DFT results

We ran r2SCAN+rVV10 on the band of the rock of CH3 bonded to Si (mixed with the antisymmetric Si-C stretch of CH3 bonded to Si; the 3rd highest in wavenumber of 3 such; 2 modes per cell) at the reacting site after the step N-H* + SiMe3(NMe2) → N-SiMe3* + HNMe2 on α-cristobalite SiO$_{2}$(101) surface with 4.9 NH$_{2}$/nm² (A$_{cell}$ = 1.6 nm²) (remark: not checked against measurements; one of several forms of this termination; the product may have lower forms) and found that its IR intensity per cell with the field normal to the surface is 3.1 km/mol.
When the band of the rock of CH3 bonded to Al (the highest in wavenumber of 3 such; one mode per cell) at the reacting site after the step Si-H* + AlMe3 → Si-AlMe2* + CH4 on dimerized Si(100) slab (2×1 reconstruction, one terminal H per dimer atom) (A$_{cell}$ = 1.2 nm²) is calculated with r2SCAN+rVV10 (remark: not checked against measurements; this method's intensities are noisy on Si and Ge, and weak ones by twofold or more; the product may have lower forms), the IR intensity per cell with the field normal to the surface is 73 km/mol.
When the band of the antisymmetric deformation of CH3 bonded to N (4 modes per cell) at the reacting site after the step N-H* + SiMe2(NMe2)2 → N-SiMe2(NMe2)* + HNMe2 on NH$_{2}$/NH-terminated β-Si$_{3}$N$_{4}$(0001) (6.0 NH$_{2}$ nm⁻², 6.0 NH nm⁻²) (A$_{cell}$ = 1.5 nm²) is calculated with DFT-PBEsol (remark: not checked against measurements; the product may have lower forms; rough, from few k-points), the integrated IR absorption intensity per cell, summed over both in-plane polarisations is 38 km/mol.